First-principles data

Calculations on BaSi2 (P6/mmm) with OFR2 yield a calculated bandgap energy of 0.00 eV. In experiments on BaSi2 (Pnma), the band gap is 1.3 eV.
With TASK, we obtain for MgSiN2 (Cm) (on the lattice of MgGeN2) a calculated bandgap energy of 3.65 eV. Experimentally, unstrained MgSiN2 (Pna21) has a band gap of 5.6 eV (X-ray emission and absorption).
Calculations on Ta4Au (I4/m) with LDA yield a calculated bandgap energy of 0.00 eV.
With PBEsol+DMFT, we obtain for C6H8Cl6Cu2N4 (P-1) ((001) biaxial strain, ε = -1.6%) (remark: not the ground state) a calculated bandgap energy of 0.00 eV.
Calculations on rhombohedral perovskite AlBiO3 ((11-20) biaxial strain, ε = -0.5%) with PBEsol+D3 yield a calculated bandgap energy of 2.87 eV.
With PBEsol+SOC, we obtain for SnNi4U (F-43m) (remark: doubtful) a calculated bandgap energy of 0.00 eV.
With vdW-DF3-opt2, we obtain for Sc3Au2Zn2In2 (Cm) a calculated bandgap energy of 0.00 eV.
With PBEsol, we obtain for GdMnSi (P4/nmm) (-0.5% biaxial strain in the (100) plane) a calculated bandgap energy of 0.00 eV.
Calculations on CdAg2GeTe3S (Cm) (Cm configuration, 50% heteroatomic pairs) with TPSSh yield a calculated bandgap energy of 0.85 eV.
Calculations on rhombohedral Se (R-3) (under 3 GPa pressure) with HSE06+D3 (remark: doubtful: two programs disagree under rev-vdW-DF2) yield a calculated bandgap energy of 1.92 eV. Experiment gives Se (rhombohedral (Se6 rings), R-3) at ambient pressure a band gap of 1.9 eV.
Calculations on 2H-NbS2 (P63/mmc) (+2% uniaxial strain along [11-20]) with rMGGAC yield a calculated bandgap energy of 0.00 eV. Experiment gives unstrained NbS2 (2H, P63/mmc) a band gap of 0 eV (a metal, no gap).
With sX-LDA, we obtain for CdAs2 (I4122) a calculated bandgap energy of 0.67 eV. In the lab, CdAs2 (I4122) shows a band gap of 1.0 eV (approximate value, crystalline).
Calculations on Sn2Cd5S7 (C2/m) (under 2 GPa pressure) with r²SCAN (remark: doubtful: the gap is so narrow that the bands may be crossed or inverted) yield a calculated bandgap energy of 0.06 eV.
With r²SCAN, we obtain for In2AuIrMg4 (P-6m2) a calculated bandgap energy of 0.00 eV.
With PBEsol, we obtain for Zn2HgSnS4 (I-42m) ((001) biaxial strain, ε = -3%) a calculated bandgap energy of 0.97 eV.
With TPSSh, we obtain for Cs2UO2I4 (C2/m) a calculated bandgap energy of 1.99 eV.
With vdW-DF-C09, we obtain for Sn4PdRhBa2 (Amm2) (+3% equibiaxial strain in (100), other strain components zero) a calculated bandgap energy of 0.00 eV.
Calculations on InPd6Mn (P4/mmm) with MS2 yield a calculated bandgap energy of 0.00 eV.
Calculations on Ta2N (P-31m) (uniaxially strained by +2.4% along [1-100]) with HSE06 yield a calculated bandgap energy of 0.00 eV. Experimentally, unstrained Ta2N (hexagonal, P63/mmc) has a band gap of 0 eV (metallic, no gap).
Calculations on Sc2GeO4 (R-3m) with r²SCAN yield a calculated bandgap energy of 2.46 eV.
Calculations on anti-NiAs-type NbN (uniaxially strained by +3% along [11-20]) with optPBE-vdW yield a calculated bandgap energy of 0.00 eV. Experiment gives unstrained NbN (phase not stated) a band gap of 0 eV (a metal, no gap).
Calculations on Heusler Ni2MnSb (Fm-3m) with WC yield a calculated bandgap energy of 0.00 eV.
Calculations on In2Zn2N2SO (Pm) with HSE06 yield a calculated bandgap energy of 1.06 eV.
Calculations on Zn4Co3 (R-3m) (same cell size and shape as Ir3Zn4) with PBEsol+SOC yield a calculated bandgap energy of 0.00 eV.